Simulation summary

formula	space group	functional	result
orthorhombic Sr₂ZnSbP	Cmc2₁, orthorhombic	r²SCAN+rVV10	c-axis electron effective mass 0.40 m₀; electron effective mass along [100] 0.47 m₀; electron effective mass along b 4.0 m₀
monoclinic Cd₃AsIBr₂	Pm, monoclinic	r²SCAN+rVV10	formation energy relative to the convex hull 34 meV atom⁻¹; atomisation energy per atom 2.26 eV per atom; ρ_calc 5.11 g cm⁻³; formation energy E_f calculated with spin–orbit coupling (SOC) -0.620 eV per atom
rhombohedral CdAl₄Sb₄S	R3m, rhombohedral	r²SCAN+rVV10	CBM effective mass 0.21 m₀
Pt8Ga2As	P4/mmm	r2SCAN	unscreened plasma energy of the conduction electrons 2.72 eV; first (lowest) plasmon energy 21.47 eV; plasmonic FOM (−Re ε/Im ε) at 633 nm 0.03; total solar absorptance of an opaque surface 38 %; daylight transmittance of a 10 nm film 10 %; bandwidth of hyperbolic dispersion 0.00 eV
Ca5Cu3	P4/mmm	r2SCAN	400–700 nm absorption cross section per volume of a sphere in water in the small-particle limit 51 μm²/μm³; 700–1350 nm absorption cross section per volume of a sphere in water in the small-particle limit 6.1 μm²/μm³
triclinic MnGe₃Cl₈	P1, triclinic	HSE06	magnitude of the largest Mn magnetic moment within atomic spheres 4.46 Bohr magnetons
tetragonal Mg₂Pt₂In	P4/mbm, tetragonal	r2SCAN	In NQCC (absolute value) 274 MHz; highest NQR transition frequency for In 45.6 MHz
tetragonal Ti₂NiPd₉	P4/mmm, tetragonal	r2SCAN	cell volume per atom 15 Å³/atom
tetragonal Sc₅RhAl₄	P4/mmm, tetragonal	r2SCAN	cell volume per atom 19 Å³/atom
SrTeO4	I41/a	r2SCAN	mean Bader effective charge QB of Sr 1.70 e; mean Bader effective charge QB of Te 3.23 e; mean Bader effective charge QB of O -1.23 e
C19H12F4I2O2S	P-1	r²SCAN+rVV10	formation energy -0.2 eV per atom
monoclinic V₂W₃Al	C2/m, monoclinic	r2SCAN	unscreened plasma energy of the conduction electrons 2.70 eV; minimum unscreened plasma energy over polarizations 2.40 eV; first (lowest) plasmon energy 22.57 eV; total solar absorptance of an opaque surface 40 %; daylight transmittance of a 10 nm film 18 %; bandwidth of hyperbolic dispersion 0.00 eV
tetragonal SrAcNpN₄	I4mm, tetragonal	HSE06	calculated Eg^dir 1.59 eV; calculated fundamental gap including spin–orbit effects 0.80 eV; calculated minimum direct band gap with spin-orbit coupling 1.09 eV
Sn2AsS	R-3m	r2SCAN	N(EF) with SOC 0.50 per eV per atom
rhombohedral Ra₃Yb₄O₉	R32, rhombohedral	r2SCAN	cell volume per atom 17 Å³/atom
orthorhombic KMoF₆	Immm, orthorhombic	r²SCAN+U	magnetic moment per atom 0.1 Bohr magnetons per atom
orthorhombic NaNiPdO₄	Imma, orthorhombic	r²SCAN+U	Ni local moment 1.07 Bohr magnetons
hexagonal HfPtAl	P-62c, hexagonal	r2SCAN	mean Bader effective charge QB of Hf 1.77 e; mean Bader effective charge QB of Pt -3.37 e; mean Bader effective charge QB of Al 1.60 e
silinaite (NaLiSi₂O₅·2H₂O)	-	r2SCAN	elastic stiffness C46 -12.7 GPa
orthorhombic NaMgAsO₄	Pnma, orthorhombic	r²SCAN shifted to the HSE06 gap	refractive index n (λ → ∞) 1.65; optical permittivity ε_opt 2.74; RI at 589 nm 1.67; optical anisotropy Δn in the long-wavelength limit 0.044; birefringence at 589 nm 0.046; Abbe number 56
Ca2ScRh7P3	I-4m2	r2SCAN	Sc NQCC (absolute value) 3.73 MHz; highest NQR transition frequency for Sc 0.800 MHz
Sc3Co2Sn7	Cmmm	r2SCAN	N(EF) with SOC 0.57 per eV per atom
rhombohedral PdPt₂Cu₆	R-3m, rhombohedral	r2SCAN	product of resistivity and electron mean free path along the least favourable axis 16.8 ×10⁻¹⁶ Ω m²
tetragonal Ca₈Mg	I4/mmm, tetragonal	r2SCAN	free-carrier plasma frequency 3.60 eV; Fermi-surface rms average of vF 4.38 ×10⁵ m/s; ρ·λ 18.2 ×10⁻¹⁶ Ω m²; ωp,min 3.39 eV; highest plasma frequency ωp in any direction 3.97 eV; electrical resistivity times electron mean free path (ρ·λ) for transport along the best axis 15.0 ×10⁻¹⁶ Ω m²